In (space group R-3m) by r²SCAN → wavelength (dip in reflectance) 660 nm, reflectance (dip in reflectance) 74 %